First-principles data

With r²SCAN, we obtain for an Al_Zn center in ordered Mg0.5Zn0.5S in Pmn21 (substituted fraction x = 1/16) (remark: doubtful) a total spin magnetic moment of the cell of 0.250 μB and a maximum site-projected spin moment of 0.021 μB.

Calculations on a Ge_Al center (site 3 of 7) in Al7As2Sb5 in R3m (substituted fraction x = 1/21) with PBEsol (remark: doubtful: it relaxed to a cell whose proportions differ from the given one's by over 8%) yield a total spin magnetic moment of the cell of 0.326 μB and a maximum site-projected spin moment of 0.036 μB.

With PBEsol, we obtain for a neutral V_In center (site 1 of 7) in In7P6As in P1 (cell size N_atoms = 28) (remark: doubtful) a total spin magnetic moment of the cell of 0.284 μB and a maximum site-projected spin moment of 0.049 μB.

Calculations on a C_Se center in skippenite (Bi2Se2Te) (substituted fraction x = 1/14) with r²SCAN+D3(BJ) (remark: doubtful: the moment doesn't fit the electron count, so bands are partly filled on this k-mesh) yield a total spin magnetic moment of the cell of 1.768 μB and a maximum site-projected spin moment of 0.724 μB.

With PBEsol, we obtain for a substitutional vanadium impurity at the Cu site in chalcopyrite CGSe (substituted fraction x = 1/10) a total spin magnetic moment of the cell of 3.926 μB and a maximum site-projected spin moment of 2.535 μB.

Calculations on a neutral P-on-Ga antisite (site 4 of 6) in InGa6P3As4 in R3m (42-atom cell) with r²SCAN yield a total spin magnetic moment of the cell of 0.000 μB and a maximum site-projected spin moment of 0.000 μB.

With r²SCAN+D3(BJ), we obtain for a Nb_Cd center in wurtz-stannite Ag2CdSiS4 (substituted fraction x = 1/4) a total spin magnetic moment of the cell of 1.073 μB and a maximum site-projected spin moment of 0.601 μB.

With r²SCAN+D3(BJ)-ATM, we obtain for a Mo_Si center in cubic perovskite strontium metasilicate (substituted fraction x = 1/8) a total spin magnetic moment of the cell of 2 μB.

Calculations on a Hg_Al center (site 2 of 4) in kyanite (Al2SiO5) (substituted fraction x = 1/8) with r²SCAN+D3(BJ) yield a total spin magnetic moment of the cell of 1 μB and a maximum site-projected spin moment of 0.288 μB.

Calculations on a N_S center in manganous sulfide (MnS) in Cmc21 (substituted fraction x = 1/16) with LDA yield a total spin magnetic moment of the cell of 0.997 μB and a maximum site-projected spin moment of 3.874 μB.

Calculations on a neutral Si_Ru center in LiTaRuSi in F-43m (cell size N_atoms = 32) with LDA (remark: doubtful) yield a total spin magnetic moment of the cell of 0.000 μB.

With r²SCAN, we obtain for a neutral V_Se center (site 4 of 4) in Pb7SSe4Te2 in I4mm (cell size N_atoms = 28) a total spin magnetic moment of the cell of 0.000 μB and a maximum site-projected spin moment of 0.000 μB.

Calculations on a neutral V_U center in alpha-uranic oxide in P-3m1 (cell size N_atoms = 36) with PBEsol yield a total spin magnetic moment of the cell of 6 μB and a maximum site-projected spin moment of 0.578 μB.

Calculations on a neutral Se-on-In antisite (next to 4 Se) in CuIn5S4Se4 in P-42m (28-atom cell) with PBEsol (remark: doubtful) yield a total spin magnetic moment of the cell of 0.333 μB and a maximum site-projected spin moment of 0.078 μB.

Calculations on an Y_Ca center in Ca6VO8 in Fm-3m (substituted fraction x = 1/12) with HSE06 yield a total spin magnetic moment of the cell of 3 μB and a maximum site-projected spin moment of 1.272 μB.

With r²SCAN, we obtain for a Sr_K center in RbKHgTe in F-43m (substituted fraction x = 1/8) (remark: doubtful: the moment doesn't fit the electron count, so bands are partly filled on this k-mesh) a total spin magnetic moment of the cell of 0.710 μB and a maximum site-projected spin moment of 0.032 μB.

With HSE06, we obtain for N substituting for O (next to 2 Ti) in Ba3HfTi2O9 in Amm2 (11.1% N) a total spin magnetic moment of the cell of 1 μB and a maximum site-projected spin moment of 0.659 μB.

With HSE12s, we obtain for an O_N center in Co8N in Fm-3m (substituted fraction x = 1/4) a total spin magnetic moment of the cell of 62.66 μB and a maximum site-projected spin moment of 2.354 μB.

With r²SCAN, we obtain for a neutral Cr vacancy in AgCr4AlS8 in F-43m (28-atom cell) (remark: not the ground state) a total spin magnetic moment of the cell of 18 μB and a maximum site-projected spin moment of 2.885 μB.

Calculations on a Mo_Si center in copper(II) metasilicate (CuSiO3) in Pmma (substituted fraction x = 1/8) with rVV10 (remark: not the ground state) yield a total spin magnetic moment of the cell of 6 μB and a maximum site-projected spin moment of 0.631 μB.

Calculations on Au substituting for Mg in MgC2 in P42/mnm (1 in 16) with PBEsol yield a total spin magnetic moment of the cell of 1 μB and a maximum site-projected spin moment of 0.335 μB.

With MS0, we obtain for an Au_Zn center in Ag2ZnSiO4 in Pc (substituted fraction x = 1/4) a total spin magnetic moment of the cell of 1 μB and a maximum site-projected spin moment of 0.283 μB.

With PBEsol, we obtain for a Ga_Zn center in Ra2ZnTeO6 in Fm-3m (substituted fraction x = 1/4) (remark: doubtful) a total spin magnetic moment of the cell of 0.013 μB and a maximum site-projected spin moment of 0.001 μB.

With PBEsol, we obtain for Pt substituting for Li (10-fold site) in Li4OBr2 in I4/mmm (1 in 36) a total spin magnetic moment of the cell of 1 μB and a maximum site-projected spin moment of 0.455 μB.